DFT results

According to DFT (PBEsol), substitutional Al on the Ga site (Al<sub>Ga</sub>) in TiPt<sub>2</sub>Ga in No. 59 (substituted fraction x = 1/8) has a ΔE<sub>sub</sub> of -0.56 eV.
According to DFT (PBEsol), Bi substituting for Ti (6-fold site) in LiScTi2O6 in R3 (1 in 8) has a ΔE<sub>sub</sub> of 7.34 eV.
According to HSE06 hybrid DFT, substitutional Ge on the S site (Ge<sub>S</sub>) in SnS<sub>2</sub> (tin(IV) sulfide) in No. 141 (substituted fraction x = 1/16) (remark: doubtful: it includes the strain energy of another functional's geometry) has a ΔE<sub>sub</sub> of 2.95 eV.
At the MACE-MPA-0+D3(BJ) (machine-learned potential) level, substitutional Bi on the Sr site (Bi<sub>Sr</sub>) in tetragonal strontium titanium oxide in No. 140 (substituted fraction x = 1/8) shows a ΔE<sub>sub</sub> of 5.13 eV.
At the MS1 level, substitutional vanadium on the Ga site in 3C-gallium(III) phosphide (substituted fraction x = 1/27) (remark: doubtful: it includes the strain energy of another functional's geometry) shows a ΔE<sub>sub</sub> of 0.49 eV.
At the HSE06+D3(BJ) level, substitutional Si on the In site (Si<sub>In</sub>) (site 2 of 2) in In<sub>2</sub>Te<sub>5</sub> (diindium pentatelluride) in No. 1 (substituted fraction x = 1/8) shows a ΔE<sub>sub</sub> of 1.81 eV.
At the r2SCAN meta-GGA level, Co substituting for Au (site 2 of 4) in Au9AgIn2 in P4/mmm (1 in 18) shows a ΔE<sub>sub</sub> of 0.61 eV.
At the DFT (PBEsol) level, substitutional C on the N site (C<sub>N</sub>) (site 2 of 2) in Hf<sub>4</sub>InN<sub>3</sub> in No. 194 (substituted fraction x = 1/18) shows a ΔE<sub>sub</sub> of 1.26 eV.